| compound | symmetry | system | method | remark | result |
|---|---|---|---|---|---|
| double perovskite Ba2CoReO6 | - | cadmium replacing cobalt, sublattice concentration 1/4 | TASK | not the ground state; doubtful | computed energy of the lowest unoccupied state relative to the highest occupied state 0.000 eV |
| M-YTaO<sub>4</sub> | C2/c | Mo on the Ta site (Mo<sub>Ta</sub>), x_Mo = 25% | HISS | - | computed energy of the lowest unoccupied state relative to the highest occupied state 3.006 eV; cell spin magnetic moment 1 μB; maximum spin magnetic moment on a single atom 0.565 μB |
| SnGe<sub>9</sub>Si<sub>2</sub> | Cm | Ga on the Ge site (Ga<sub>Ge</sub>) (site 4 of 9), 1 out of 27 | PBEsol | - | computed energy of the lowest unoccupied state relative to the highest occupied state 0.000 eV |
| Ga<sub>5</sub>Al<sub>2</sub>P<sub>4</sub>Sb<sub>3</sub> | Cm | Ge on the Sb site (Ge<sub>Sb</sub>) (site 2 of 3), 1 out of 9 | B1WC | - | computed energy of the lowest unoccupied state relative to the highest occupied state 0.000 eV |
| RbSnCl<sub>3</sub> | R-3 | Tl on the Sn site (Tl<sub>Sn</sub>), x_Tl = 25% | DD-r²SCANH | - | computed energy of the lowest unoccupied state relative to the highest occupied state 2.585 eV; cell spin magnetic moment 1 μB; maximum spin magnetic moment on a single atom 0.324 μB |
| Ga4Al3P7 | I-4m2 | O substituting for P (site 3 of 4), 7.14% O | HSE06 | - | computed energy of the lowest unoccupied state relative to the highest occupied state 0.000 eV |
| Fr<sub>2</sub>ZnTe<sub>2</sub> | C2/c | As on the Te site (As<sub>Te</sub>), 1 out of 12 | DD-r²SCANH | - | computed energy of the lowest unoccupied state relative to the highest occupied state 2.045 eV; cell spin magnetic moment 1 μB; maximum spin magnetic moment on a single atom 0.366 μB |
| CaMgSn | P4/nmm | Ge on the Sn site (Ge<sub>Sn</sub>), 1 out of 8 | PBEsol+D3 | - | computed energy of the lowest unoccupied state relative to the highest occupied state 0.000 eV |
| Sr2MnAsO6 | I4/m | neutral O vacancy (site 1 of 2), 40-atom cell | EV93 | - | computed energy of the lowest unoccupied state relative to the highest occupied state 0.000 eV |
| CsMgTlCl<sub>6</sub> | P312 | S on the Cl site (S<sub>Cl</sub>), 1 out of 18 | HISS | - | computed energy of the lowest unoccupied state relative to the highest occupied state 2.878 eV; cell spin magnetic moment 1 μB; maximum spin magnetic moment on a single atom 0.731 μB |
| In<sub>5</sub>GaP<sub>4</sub>Sb<sub>2</sub> | C222 | - | LDA | - | computed energy of the lowest unoccupied state relative to the highest occupied state 0.000 eV |
| Ga3AlPAs3 | Pc | Sn substituting for Al, 1 in 4 | LDA | - | computed energy of the lowest unoccupied state relative to the highest occupied state 0.000 eV |
| TiS<sub>2</sub> | I4<sub>1</sub>/amd | Gd on the Ti site (Gd<sub>Ti</sub>), 1 out of 8 | HSE06 | - | computed energy of the lowest unoccupied state relative to the highest occupied state 0.000 eV |
| ordered Sn<sub>0.25</sub>Si<sub>0.25</sub>Ge<sub>0.5</sub> | C222 | neutral Si vacancy defect (Vac<sub>Si</sub>) (site 1 of 2), supercell of 24 atoms | r2SCAN | - | computed energy of the lowest unoccupied state relative to the highest occupied state 0.000 eV |
| Ca3Y3AgS8 | R-3m | neutral Y vacancy, 30-atom cell | r2SCAN | - | computed energy of the lowest unoccupied state relative to the highest occupied state 0.282 eV |
| Na5NpO6 | C2/m | N substituting for O (site 1 of 2), 1 in 18 | HSE06 | - | computed energy of the lowest unoccupied state relative to the highest occupied state 1.613 eV; cell spin magnetic moment 1 μB; maximum spin magnetic moment on a single atom 0.490 μB |